DFT results

disordered RuO2 layer on Ru(0001), with 3.8 OH per nm² (a model of ruthenium's native oxide), reaction C2H3O2* → CH3* + CO2 at a full inhibitor layer of acetic acid (bound by AcOH + OH* → C2H3O2* + H2O; 3.8 per nm²), 1.57 nm² cell by transition-state theory on r2SCAN+rVV10 (remark: this method missed its lab check on layers' densities and losses; a higher saddle may lie on the way; a structure isn't fully relaxed; its electronic state is in doubt; one patch of a glass that a learned potential made) → Arrhenius activation energy of the forward reaction (250 °C) 2.22 eV, log10 of the prefactor of the forward reaction in s⁻¹ (250 °C) 13.6, log10 of the rate constant of the forward reaction in s⁻¹ (250 °C) -7.7, log10 of the reverse rate constant in s⁻¹ (250 °C) 4.0
amorphous HfO2 with 6.7 OH per nm², reaction C8H11O3Si* + H* → C8H12O3Si at a full inhibitor layer of trimethoxy(phenyl)silane (bound by SiPh(OMe)3 + H* → SiC8H11O2* + CH4O; 2.5 per nm²), 1.19 nm² cell by transition-state theory on HSE06-D3(BJ)//r2SCAN+rVV10 (remark: r2SCAN+rVV10 missed its lab check on layers' densities and losses; an unconfirmed saddle; one patch of a glass that a learned potential made; with estimated vibrations) → Arrhenius activation energy of the forward reaction (250 °C) 1.10 eV, log10 of the rate constant of the forward reaction in s⁻¹ (250 °C) 2.4, log10 of the reverse rate constant in s⁻¹ (250 °C) 8.0
W(110) (clean surface), reaction C2H6Si* → CH3* + CH3Si* at a full inhibitor layer of dichlorodimethylsilane (bound by SiMe2Cl2 → SiC2H6* + 2 Cl*; 2.0 per nm²), surface cell area 1.48 nm² by transition-state theory on r2SCAN+rVV10 (remark: this method missed its lab check on layers' densities and losses; other bonds change too; with estimated vibrations) → Arrhenius activation energy of the forward reaction (250 °C) 0.43 eV, log10 of the prefactor of the forward reaction in s⁻¹ (250 °C) 13.2, log10 of the rate constant of the forward reaction in s⁻¹ (250 °C) 9.1, log10 of the forward rate per site in s⁻¹, ignoring the reverse reaction (250 °C) 9.1
a-Al₂O₃ (7.2 OH/nm²), reaction C6H12BO3* + H* → C6H13BO3 at a full inhibitor layer of pinacolborane (bound by HBpin + H* → BC6H12O2* + H2; 2.7 per nm²), surface cell area 1.11 nm² by transition-state theory on ωB97M-V//r2SCAN+rVV10 (remark: r2SCAN+rVV10 missed its lab check on layers' densities and losses; one patch of a glass that a learned potential made; the slab has a lower form) → Arrhenius activation energy of the forward reaction (250 °C) 0.66 eV, log10 of the rate constant of the forward reaction in s⁻¹ (250 °C) 6.7, log10 of the reverse rate constant in s⁻¹ (250 °C) 11.2, Arrhenius activation energy of desorption of the gaseous product (250 °C) 0.95 eV, log10 of the rate constant of desorption of the gaseous product in s⁻¹ (250 °C) 8.9
Ir(111) (clean surface), reaction SiC5H14N* → SiC4H12N* + CH* + H* at a full inhibitor layer of (dimethylamino)trimethylsilane (bound by SiMe3(NMe2) → SiC5H14N* + ½ H2; 1.9 per nm²), surface cell area 1.59 nm² by transition-state theory on rev-vdW-DF2//r2SCAN+rVV10 (remark: r2SCAN+rVV10 missed its lab check on layers' densities and losses; with estimated vibrations) → Arrhenius activation energy of the forward reaction (250 °C) 0.42 eV, log10 of the rate constant of the forward reaction in s⁻¹ (250 °C) 9.0, log10 of the forward rate per site in s⁻¹, ignoring the reverse reaction (250 °C) 9.0
Ru(0001) (clean surface), reaction C4H10N* → C4H9N + H* at a full inhibitor layer of butylamine (bound by BuNH2 → C4H10N* + ½ H2; 2.5 per nm²), surface cell area 1.57 nm² by transition-state theory on optB88-vdW//r2SCAN+rVV10 (remark: r2SCAN+rVV10 missed its lab check on layers' densities and losses) → Arrhenius activation energy of the forward reaction (250 °C) 0.71 eV, log10 of the rate constant of the forward reaction in s⁻¹ (250 °C) 6.8, log10 of the reverse rate constant in s⁻¹ (250 °C) 6.1, Arrhenius activation energy of desorption of the gaseous product (250 °C) 1.51 eV, log10 of the rate constant of desorption of the gaseous product in s⁻¹ (250 °C) 4.6
pristine (100) surface of TiN, reaction C4H12NSi* → CH3* + C3H9NSi* at a full inhibitor layer of bis(dimethylamino)dimethylsilane (bound by SiMe2(NMe2)2 → SiC4H12N* + C2H6N*; 1.1 per nm²), surface cell area 1.78 nm² by transition-state theory on optB88-vdW//r2SCAN+rVV10 (remark: r2SCAN+rVV10 missed its lab check on layers' densities and losses; with estimated vibrations) → Arrhenius activation energy of the forward reaction (250 °C) 1.73 eV, log10 of the rate constant of the forward reaction in s⁻¹ (250 °C) -3.6, log10 of the forward rate per site in s⁻¹, ignoring the reverse reaction (250 °C) -3.6
Cu(111) (clean surface), reaction C4H11O3Si* → C4H9* + H2O3Si* at a full inhibitor layer of butyltrihydroxysilane (bound by Si(nBu)(OH)3 → SiC4H11O3* + ½ H2; 5.4 per nm²), surface cell area 1.48 nm² by transition-state theory on r2SCAN+rVV10 (remark: this method missed its lab check on layers' densities and losses; the reference surface relaxed to a lower form; with estimated vibrations) → Arrhenius activation energy of the forward reaction (250 °C) 2.92 eV, log10 of the prefactor of the forward reaction in s⁻¹ (250 °C) 13.7, log10 of the rate constant of the forward reaction in s⁻¹ (250 °C) -14.4, log10 of the forward rate per site in s⁻¹, ignoring the reverse reaction (250 °C) -14.4
(0001) facet of wurtzite-type ZnO bearing 5.6 bridging hydroxyl (OH) groups per square nanometer, reaction C6H6N* + H* → aniline at a full inhibitor layer of aniline (bound by aniline + OH* → C6H6N* + H2O; 4.9 per nm²), surface cell area 1.44 nm² by transition-state theory on r2SCAN+rVV10 (remark: this method missed its lab check on layers' densities and losses; the initial surface has a lower form; the polar slab has an unscreened field) → Arrhenius activation energy of the forward reaction (250 °C) 1.73 eV, log10 of the prefactor of the forward reaction in s⁻¹ (250 °C) 13.0, log10 of the rate constant of the forward reaction in s⁻¹ (250 °C) -3.7
Mo(110) (clean surface), reaction 2 SiC4H11O3* → Si2C4H13O6* + C4H9* at a full inhibitor layer of butyltrihydroxysilane (bound by Si(nBu)(OH)3 → SiC4H11O3* + ½ H2; 5.2 per nm²), surface cell area 1.54 nm² by transition-state theory on r2SCAN+rVV10 (remark: this method missed its lab check on layers' densities and losses; from a constrained structure, not a true saddle; with estimated vibrations) → Arrhenius activation energy of the forward reaction (250 °C) 2.63 eV, log10 of the prefactor of the forward reaction in s⁻¹ (250 °C) 13.5, log10 of the rate constant of the forward reaction in s⁻¹ (250 °C) -11.9, log10 of the forward rate per site in s⁻¹, ignoring the reverse reaction (250 °C) -11.9
Pt(111) (clean surface), reaction C6H17N2Si* → CH2* + C5H15N2Si* at a full inhibitor layer of bis(dimethylamino)dimethylsilane (bound by SiMe2(NMe2)2 → SiC6H17N2* + ½ H2; 1.2 per nm²), surface cell area 1.67 nm² by transition-state theory on rev-vdW-DF2//r2SCAN+rVV10 (remark: r2SCAN+rVV10 missed its lab check on layers' densities and losses; with estimated vibrations) → Arrhenius activation energy of the forward reaction (250 °C) 1.17 eV, log10 of the rate constant of the forward reaction in s⁻¹ (250 °C) 2.3, log10 of the forward rate per site in s⁻¹, ignoring the reverse reaction (250 °C) 2.3